Computed values

Task: estimate the PBE0-D3(BJ) on r²SCAN+rVV10 geometries result for the reaction Si-C + H2S → Si-SH + H-C of one molecule with one Si-C bond in amorphous SiOCN containing 11 atomic percent hydrogen (modeled as Si40O40N18C10H14) (at a representative 1.86 Å Si–C bond, attacked Si coordinated by 2 O, 1 N and 1 C, leaving C by 2 H and 2 Si at 109°, 110° and 112° to the bond) (remark: not checked against measurements; the glass is a bond-switching model).
Answer: relative energy ΔE of the reactant complex (free gas + empty glass = 0) -0.67 eV

Q: What does rev-vdW-DF2 on r²SCAN+rVV10 geometries give for the reaction Si-O + CH3OH → Si-OCH3 + H-O of one molecule with one Si-O bond in amorphous Si2N2O (at one 1.63 Å bond picked for a low transition state and for a low product, with the attacked Si bonded to 3 O and 1 N, and the leaving O to 2 Si at an angle of 120° to the bond) (remark: not checked against measurements; a learned potential made the glass)?
A: The relative energy ΔE of the reactant complex (free gas + empty glass = 0) is -0.51 eV.

Task: estimate the PBE0-D3(BJ) on r²SCAN+rVV10 geometries result for the reaction Ge-Se + NH3 → Ge-NH2 + H-Se of one molecule with one Ge-Se bond in glassy GeSe (single typical bond, r = 2.4 Å, nearest neighbors 2 Se + 2 Ge for the attacked Ge and 2 Ge for the leaving Se, θ(Ge–Se–Ge) = 94°) (remark: not checked against measurements; a learned potential made the glass; other bonds change too).
Answer: relative energy ΔE of the reactant complex (free gas + empty glass = 0) 0.09 eV

Task: estimate the PBE0-D3(BJ) on r²SCAN+rVV10 geometries result for the reaction Ge-Se + NH3 → Ge-NH2 + H-Se of one molecule with one Ge-Se bond in glassy GeSe2 (attack on the Ge of an GeSe4 unit at one 2.4 Å bond chosen for a low saddle point, leaving Se shared by 2 Ge with a bridging angle of 79°) (remark: not checked against measurements; a learned potential made the glass).
Answer: relative energy ΔE of the reactant complex (free gas + empty glass = 0) -0.48 eV

Q: What does r²SCAN on r²SCAN+rVV10 geometries give for the reaction Hf-O + H2 → Hf-H + H-O of one molecule with one Hf-O bond in amorphous Hf2Si2O5N2 (at one 2.17 Å bond picked as typical, with the attacked Hf bonded to 6 O and 1 N, and the leaving O to 1 Si and 2 Hf at angles of 98° and 121° to the bond) (remark: not checked against measurements; a learned potential made the glass; the search is unsure in glasses with a metal)?
A: The relative energy ΔE of the reactant complex (free gas + empty glass = 0) is 0.39 eV.

Q: What does PBE0-D3(BJ) on r²SCAN+rVV10 geometries give for the reaction Mg-O + NH3 → Mg-NH2 + H-O of one molecule with one Mg-O bond in glassy CaMgSi2O6 (magnesium–oxygen bond of 1.96 Å taken as representative, attacked magnesium with 4 O neighbours, leaving oxygen bonded to 1 Si, 1 Mg and 1 Ca at 104° and 127° to the bond) (remark: not checked against measurements; a learned potential made the glass; other bonds change too; the search is unsure in glasses with a metal)?
A: The relative energy ΔE of the reactant complex (free gas + empty glass = 0) is 0.02 eV.

Q: What does rev-vdW-DF2 on r²SCAN+rVV10 geometries give for the reaction Sn-O + H2 → Sn-H + H-O of one molecule with one Sn-O bond in glassy ZnSnO3 (for a representative 2 Å bond between the Sn under attack (bound to 5 O) and the leaving-group O (bound to 2 Sn and 1 Zn, at 126° and 132° to the bond)) (remark: not checked against measurements; a learned potential made the glass; the search is unsure in glasses with a metal)?
A: The relative energy ΔE of the reactant complex (free gas + empty glass = 0) is 0.51 eV.

Q: What does r²SCAN+rVV10 give for the reaction As-Se + NH3 → As-NH2 + H-Se of one molecule with one As-Se bond in amorphous As2Se3 (at one 2.42 Å bond picked as typical, with the attacked As bonded to 3 Se, and the leaving Se to 2 As at an angle of 100° to the bond) (remark: not checked against measurements; a learned potential made the glass)?
A: The relative energy ΔE of the reactant complex (free gas + empty glass = 0) is 0.27 eV.

Task: estimate the r²SCAN on r²SCAN+rVV10 geometries result for the reaction Ti-O + H2 → Ti-H + H-O of one molecule with one Ti-O bond in amorphous SrTiO3 (at one 1.8 Å bond picked as typical, with the attacked Ti bonded to 4 O, and the leaving O to 1 Ti and 4 Sr at angles of 83°, 86°, 106° and 120° to the bond) (remark: not checked against measurements; a learned potential made the glass; the search is unsure in glasses with a metal).
Answer: relative energy ΔE of the reactant complex (free gas + empty glass = 0) -0.03 eV

Q: What does rev-vdW-DF2 on r²SCAN+rVV10 geometries give for the reaction Si-OH + CH3OH → Si-OCH3 + H2O of one molecule with one Si-OH bond in amorphous SiO2 with one OH group per six Si atoms (Si36O75H6 model) (at one 1.61 Å bond selected for a low transition-state energy, attacked Si coordinated by 4 O, leaving O by 1 H and 1 Si, Si–O–H angle 120°) (remark: not checked against measurements; the glass is a bond-switching model)?
A: The relative energy ΔE of the reactant complex (free gas + empty glass = 0) is -0.46 eV.

Task: estimate the r²SCAN+rVV10 result for the reaction Si-Si + HBr → Si-Br + H-Si of one molecule with one Si-Si bond in amorphous Si40C44H60 (SiC:H, [H] = 42 at.%) (single representative site, bond length 2.39 Å, nearest neighbors 1 H, 2 C and 1 Si for the attacked Si and 2 C and 2 Si for the leaving Si, whose other bonds lie at 95°, 115° and 130° to the breaking bond) (remark: not checked against measurements; the glass is a bond-switching model).
Answer: relative energy ΔE of the reactant complex (free gas + empty glass = 0) 0.54 eV

Task: estimate the r²SCAN on r²SCAN+rVV10 geometries result for the reaction Si-O + NH3 → Si-NH2 + H-O of one molecule with one Si-O bond in glassy TiSi2O6 (a single typical 1.63 Å bond between the attacked Si (bound to 4 O) and the leaving O (bound to 2 Si, bond angle 126°)) (remark: not checked against measurements; a learned potential made the glass; other bonds change too; the search is unsure in glasses with a metal; counted from a lower form of the glass).
Answer: relative energy ΔE of the reactant complex (free gas + empty glass = 0) -0.41 eV